DFT results

When PdAl (P213) is calculated with r2SCAN + SOC (remark: The undoped crystal's own electrons and holes change the coefficient by 10 μV/K or more up to 10²¹ per cm³ at 300 K, up to 10²¹ at 600 K and up to 10²¹ at 900 K, and the second set's often at heavier doping and lower temperature too. Those values hang on the overlap, and on giving electrons and holes the same relaxation time. HSE06 gives these bands no gap), the S (undoped, τ ∝ 1/DOS, 300 K) is -9 μV/K, the S (undoped, τ ∝ 1/DOS, 600 K) is -17 μV/K and the S (undoped, τ ∝ 1/DOS, 900 K) is -27 μV/K. We ran r²SCAN on orthorhombic KBePO4 (Pna21) (remark: signs depend on the cell's orientation) and found that its d32 coefficient for second-harmonic generation is 0.55 pm/V, its d33 coefficient for second-harmonic generation is -0.45 pm/V and its d31 coefficient for second-harmonic generation is 0.00 pm/V.